Computed values

At the r²SCAN+rVV10 level, non-crystalline Si24.3B10.9O64.9 (remark: a learned potential made the glass) shows a density of 2.145 g/cm³, a Young's modulus of 54.204 GPa, a mean coordination of the cations of 3.688, a mean bond length of 1.556 Å and a formation energy of -2.858 eV/atom.